Calculations on Cs2MgCl4 (space group I4/mmm) with DFT (LDA) yield a ΔEf of -2.37 eV atom⁻¹. Calculations on Na10LiCuAs4 (space group P2/m) with DFT (LDA) (remark: doubtful: it includes the strain energy of another functional's geometry) yield a ΔEf of -0.41 eV atom⁻¹. With DFT-HSE06, we obtain for SrRuGa (space group P4/nmm) (remark: doubtful: it includes the strain energy of another functional's geometry) a ΔEf of -0.36 eV atom⁻¹. With DFT-r2SCAN, we obtain for ZrCd (space group P4/nmm) a ΔEf of -0.14 eV atom⁻¹. With BLYP, we obtain for CoNiAu2Sn8 (space group I4/mmm) a ΔEf of 0.01 eV atom⁻¹. Calculations on KRb5Br6 (space group Cm) with DFT-PBEsol yield a ΔEf of -1.84 eV atom⁻¹. With vdW-DF-cx, we obtain for Cd3ZnTe2Se2 (space group C2) a ΔEf of -0.43 eV atom⁻¹. Calculations on Ti4GaAlN2 (space group P-6m2) with DFT-PBEsol yield a ΔEf of -1.32 eV atom⁻¹.